Calculated properties

- CaNbSi2O7 [C2], neutral vacancy on the Si sublattice, 33-atom cell, chemical potentials of the pure elements: HSE (remark: doubtful: it includes the strain energy of another functional's geometry) formation energy 4.3 eV
- Fe4NiAl5(110) surface [P4/mmm], slab thickness = 4.0 Å: MACE-MPA-0 (machine-learned potential) surface energy γ 1.6 J m⁻²
- RbK2TiCl6 [R-3]: PET-OMat-S (machine-learned potential) second-order elastic constant C44 5.99 GPa, ω_max(Γ) of the simulation cell 269.1 cm⁻¹, ΔH_mix relative to K3TiCl6 (R-3) and Rb3TiCl6 (R-3) 5.490 meV atom⁻¹, Poisson's ratio (Voigt–Reuss–Hill average) 0.328, longitudinal wave velocity of the polycrystalline aggregate 3.304 km/s, speed of sound (shear waves, polycrystal) 1.671 km/s
- rhombohedral InSe, Au dopant on an In site (site 2 of 2), Au doping level: 25%: rVV10 (remark: doubtful) M_tot per cell 0.106 μ_B, largest single-site spin moment (m_max) 0.043 μ_B
- RhClI2, Te substituting for I in a sheet, 1 in 16: N12 (remark: doubtful) valence band maximum below the vacuum level 5.4 eV
- NiCuTe4 [P2/m]: r²SCAN electronic density of states near the Fermi level (within about 0.4 eV) 0.531 states/eV per atom
- Mg3Cd4S4Se3 [P1], P dopant on a S site (next to 1 Cd and 3 Mg), 1 of 8 replaced: GGA-PBEsol M_tot per cell 0.999 μ_B, largest single-site spin moment (m_max) 0.241 μ_B
- TaPt [Pmma], (110) surface, 9.5 Å film: GGA-PBEsol electronic density of states near the Fermi level (within about 0.2 eV) 0.960 states/eV per atom
- Zn8SSeTe6 [Pmm2], neutral vacancy on the Zn sublattice (next to 1 S, 1 Se and 2 Te), 32-atom cell, chemical potentials of the pure elements: r²SCAN+D3(BJ) (remark: doubtful) formation energy 2.5 eV
- Sc8ZrN6 [R-3], neutral Sc vacancy (6-fold site), 30-atom cell: r²SCAN electronic density of states near the Fermi level (within about 0.4 eV) 0.355 states/eV per atom
- La9In3O2 [P-3m1], Sn dopant on an In site (site 2 of 2), 1 of 6 replaced: r²SCAN+SOC (remark: doubtful: it includes the strain energy of another functional's geometry) substitution energy E_sub -0.5 eV
- BeNa2SiSe4 [I-4]: GGA-PBEsol average ε∞ 5.474, n_avg (long-wavelength limit, mean over directions) 2.340, extraordinary minus ordinary refractive index -0.028